Calculated properties

compound  symmetry  system  theory  remark  quadrupole coupling constant CQ(²⁷Al) [MHz]  EFG asymmetry parameter η  net spin within the atom's Voronoi cell [electrons]  atomic s spin population ρs (PAW sphere) [electrons]  net p-electron spin within the atom's projector augmented-wave sphere [electrons]  d-orbital spin population in the atom's PAW sphere [electrons]
α-Al2O3  R-3c  C on O's site, charge +1, spin 1/2, about C1 symmetry, nucleus: Al with 5 O at 1.81 to 2.06 Å, 2.41 Å from the atom with the most spin  HSE06 hybrid DFT  this charge is never the stable one  5.86  0.74  0.040  0.001  0.008  0.007